When PdBe (space group P213, No. 198) is calculated with r2SCAN meta-GGA, the formation enthalpy is -0.46 eV/atom.